- bcc Mo symmetric tilt Σ9 (114)/[1-10] GB with La solute, one solute atom per 0.84 nm²: r2SCAN (remark: not checked against measurements) surface segregation energy from a substitutional site in bulk Mo, solute at its most stable site on either fracture surface (negative if bound) -5.26 eV